Simulation summary

Within HSE06, PbAs4O12 (space group #148) is found to have a calculated VBM–CBM gap of 3.59 eV. Pd3Sn2S2 (space group #166) was studied in r2SCAN, where its ρ_calc equals 7.54 g/cc, its E_compound − E_competing phases equals 88 meV per atom and its DOS at EF equals 0.37 per eV per atom. Within r2SCAN, Mg2ZnB30C6N24 (space group #147) is found to have a cell volume per atom of 9.4 Å³ per atom. Within r2SCAN, Cs6Rb3Al3H4F14 (space group #71) is found to have a bulk elastic modulus of 35 GPa.